Computed values

## wolframite InTaO4 [P2/c], +1% biaxial strain in the (001) plane, other dimensions held
GLLB-SC results
calculated E_g: 6.14 eV

## ordered MgYRh2Sn0.5Si1.5 [C2/m, no. 12]
GGA-PBEsol results
calculated E_g: 0.00 eV

## GaAl4BSb6 [P3m1, no. 156]
HSEsol results
calculated E_g: 0.22 eV

## CuAl2O4 [Fd-3m]
HSE12 results
remark: doubtful: the run may have ended in a false, metastable or unconverged electronic or spin state
calculated E_g: 0.00 eV

## Hf2Sn2C3O [R-3m, no. 166], at 15 GPa
HSE results
calculated E_g: 0.00 eV

## Fe5Co6In [Immm, no. 71], biaxial ε_∥ = -1.6%, (001) plane
HSE results
calculated E_g: 0.00 eV

## ZrPt3Se6Te2 [P3m1, no. 156]
LDA results
calculated E_g: 0.00 eV

## Ga4P3Bi [I-42m, no. 121]
HSE results
calculated E_g: 1.29 eV

## TaRhGa [Pnma, no. 62], in the ScRhGa lattice
HSE results
calculated E_g: 0.00 eV

## Sr6LiMgIn4 [C2/m, no. 12]
HSE results
calculated E_g: 0.00 eV

## Mg2SnGe2O8 [C2/m]
evGW0@r2SCAN results
calculated E_g: 5.48 eV

## MnPt2Ni8 [C2/m, no. 12]
HSE results
calculated E_g: 0.00 eV

## YPd5Al4 [P4/mmm, no. 123], [100] axis strained by +1.5%, remaining dimensions unchanged
r²SCAN results
calculated E_g: 0.00 eV

## Gd2CuPtAl8Ge4 [C2/m, no. 12]
r²SCAN results
calculated E_g: 0.00 eV

## Cs3Ag2I [P4/mmm, no. 123], -1.5% strain applied along the [100] axis
HSE results
calculated E_g: 0.43 eV

## Lu3NiGa2Ge3 [P-62m, no. 189]
r²SCAN results
calculated E_g: 0.00 eV

## MgYNO [Pca2_1, no. 29], in the MgLaNO lattice
DSH results
calculated E_g: 3.74 eV

## Sc3As2Se [P-3m1]
MS-B86bl results
calculated E_g: 0.00 eV

## AgCdGaTe2Se [Cc, no. 9], biaxial ε_∥ = +3%, (100) plane
AM05 results
remark: doubtful: the gap is so narrow that the bands may be crossed or inverted
calculated E_g: 0.12 eV

## TaSe2 [R-3m, no. 166], in the TaS2 lattice
BEEF-vdW results
calculated E_g: 0.00 eV
lab value: unstrained TaSe2 (phase not stated): band gap = 0 eV (a metal, no gap)

## Al3GaP4S12Se4 [P1], +0.5% biaxial strain in the (001) plane
GLLB-SC results
calculated E_g: 3.65 eV

## CrTi2Te4 [C2/m, no. 12], ↑↑↓ spin order
HSE results
calculated E_g: 0.00 eV

## Co2Pt4AuCu [P4mm, no. 99], biaxial ε_∥ = -1.5%, (110) plane
HSE results
calculated E_g: 0.00 eV

## ordered GeSb2Se0.5Te3.5 [Pm, no. 6], +2.25% [010]/[001] shear strain
HSE results
calculated E_g: 0.38 eV